gas-phase reaction AlHEt2 → AlHEt + Et / PBE0-D3(BJ) (remark: not checked against measurements) / bond-breaking enthalpy at 298 K: 302.2 kJ mol⁻¹ / ΔS_rxn at 298 K and 1 bar: 182 J/(mol K)
gas-phase reaction Zn(CH₃)₂ + HCl → Zn(CH₃)Cl + CH₄ / ωB97M-V//ωB97X-D3(BJ) / ΔrH(298 K): -157.0 kJ mol⁻¹ / reaction Gibbs free energy (T = 100 °C, p = 1 bar): -152.1 kJ mol⁻¹ / reaction Gibbs free energy (T = 200 °C, p = 1 bar): -150.8 kJ mol⁻¹ / reaction Gibbs free energy (T = 300 °C, p = 1 bar): -149.3 kJ mol⁻¹ / reaction Gibbs free energy (T = 400 °C, p = 1 bar): -147.7 kJ mol⁻¹
interstitial F in amorphous InGaZnO4 of low density (5.24 g/cm³), at a site where it rests at charge -1 as a fluoride ion, with F bonded to Ga at 1.85 Å, Zn at 2.17 Å, Fermi level at the conduction band minimum, against ½F2 / HISS (remark: a learned potential made the glass; not checked against measurements; one site in one model) / E^f (q = -1): -4.24 eV
low quartz (SiO₂), N in an interstitial position (Nᵢ), charge -2, spin 1/2, about C1 symmetry, nucleus: O with 2 Si at 1.71 to 1.76 Å, part of the defect, 2.14 Å from the atom with the most spin / r²SCAN on HSE06 geometries (remark: this charge is never the stable one) / quadrupolar coupling constant χ of oxygen-17: 4.26 MHz / ∫(ρ↑ − ρ↓) dV over the atom's Voronoi cell: 0.263 electrons
the gas-phase dissociation NHMe⁺ (rearranged) → CH3 + NH⁺, parent molecule: methylaminyl radical / ωB97M-V//ωB97X-D3(BJ) (remark: not checked against measurements; a ground state's spin is unsure) / E_diss at 0 K: 10.85 eV
substrate-free ultrathin film of anatase-type TiO₂ (parent space group I41/amd, (101) orientation, 4 cation layers), 2×1 cell, with 2 × (O replaced by 2 F) on each face per 39 Å² cell / r²SCAN+rVV10 (remark: not checked against measurements; these methods wrongly put other TiO2 phases below rutile) / energy relative to the bulk rutile (P42/mnm) phase and free HF and H2O at 0 K: -145.1 meV per cation / relative energy of the corresponding bulk phase (bulk rutile, P42/mnm, taken as zero): -4.3 meV per cation
ZrO₂ (polar orthorhombic, No. 29) doped with In and Ta on 12.5% and 12.5% of the cation sites respectively, stress-free, single Zr₂₄In₄Ta₄O₆₄ special quasirandom structure, lowest-barrier path found without constraints for polarization reversal in 32 formula units / r²SCAN+rVV10 / saddle-point volume per cation site: 34.13 Å3 / calculated energy band gap (at the transition state): 4.4 eV
the gas-phase reaction CoCp(CO)2 + SiCl(OSiH3)3 → CoCl(CO)2 + Si(OSiH3)3(cyclo[CHCHCHCHCH]), second reactant: a molecular model of a chloride; surface modeled: silica / ωB97X-D3(BJ) / activation entropy ΔS‡ at 298 K and 1 bar (triplet pathway, relative to isolated reactants): -221.0 J/(mol K) / ZPE(TS) − ZPE(separated reactants) for the triplet channel: -3.6 kJ mol⁻¹